First-principles data

DFT (PBEsol) gives the trigonal NaCuBrI(11-20) surface [P3m1, trigonal] (8.7 Å thick film) a conduction band minimum below the vacuum level of 2.64 eV.

hybrid DFT (HSE06) predicts that the Ge(As) defect in hexagonal Ta4C2SbAs [P-6m2, hexagonal] (sublattice concentration 1/4) has a substitutional energy of 0.63 eV.